DFT results

formula, space group, theory, volume per atom [Å^3/atom]
Ge₂Hf₂Ru₃SiZr, "Amm2, No. 38", r2SCAN, 16.0